Calculated properties

crystal & symmetry & case & functional & remark & M_tot per cell [μ_B] & largest local spin magnetic moment μ_spin [μ_B] \\
\hline
hexagonal perovskite Ba5Ta4O15 & - & substitutional Ge on the O site (site 3 of 3), sublattice concentration 1/15 & DFT-PBEsol & doubtful: the moment doesn't fit the electron count, so bands are partly filled on this k-mesh & 0.875 & 0.290 \\
BiInMn2O6 & R3 & substitutional Fe on the Mn site (site 1 of 2), sublattice concentration 1/8 & DFT-r2SCAN & - & 33 & 3.997 \\